First-principles data

## Al$_{2}$GaInSb$_{4}$ (P222)
r2SCAN results
formation energy: 0.06 eV/atom

## BrClO$_{4}$Sb$_{2}$Sr$_{2}$ (P$\bar{1}$), (2+2) SL
HSE06 results
density: 4.483 g/cm³
mean distance to the nearest neighbour: 2.290 Å
lattice constant a: 7.077 Å
lattice constant b: 7.732 Å
lattice constant c: 8.339 Å
mean distance from Cl to its 3 nearest neighbours: 2.997 Å

## CrB-type GeY (Cmcm)
HSEsol+SOC results
density of states within about 0.4 eV of the Fermi level: 0.389 states/eV per atom

## YOs2 (Fd-3m)
HISS results
volume: 17.6 Å³/atom

## Rh$_{4}$Y$_{3}$Zr (P4/mmm)
MS0 results
calculated band gap: 0.00 eV

## AgCdLaP$_{2}$ (P3m1)
HSE06 results
lattice constant a: 4.307 Å
lattice constant c: 6.993 Å
density: 6.224 g/cm³
mean distance to the nearest neighbour: 2.703 Å
mean distance from La to its 6 nearest neighbours: 3.001 Å

## BeMgCdSSe2 (Pmn21), 2 + 2 superlattice
PET-OMat-S (machine-learned potential) results
volume: 23.1 Å³/atom

## B$_{2}$CPt$_{2}$Y (I4/mmm)
LDA results
density of states within about 0.4 eV of the Fermi level: 0.330 states/eV per atom

## AsPSiZn (I2$_{1}$2$_{1}$2$_{1}$), (1+1) SL
r2SCAN results
mean electron effective mass: 0.35 m_e

## cubic perovskite CaNbO$_{3}$
TPSS results
remark: doubtful: it includes the strain energy of another functional's geometry
formation energy: -2.79 eV/atom

## ScRh2NiB (P4/mmm)
SevenNet-0 (machine-learned potential) results
formation energy: -0.71 eV/atom

## CuMgP$_{2}$Y (P3m1)
r2SCAN results
lattice constant a: 4.022 Å
lattice constant c: 6.736 Å
density: 4.200 g/cm³
mean distance to the nearest neighbour: 2.520 Å
mean distance from P to its 7 nearest neighbours: 2.652 Å